Simulation summary

## tungsten diselenide, Se recoil, 2H form, one trajectory with 51.4 eV transferred to an atom bound to 3 tungsten atoms, supercell of 150 atoms at 0 K on the r2SCAN+rVV10 lattice, initial momentum approx. 3° off [10-10] and 65° off the direction toward a bonded neighbour, its line passing 1.5 Å from the W site 3.9 Å further on
HSE06 on r2SCAN geometries results
remark: not checked against measurements
potential energy over the perfect crystal's (at the trajectory's highest frame): 41.84 eV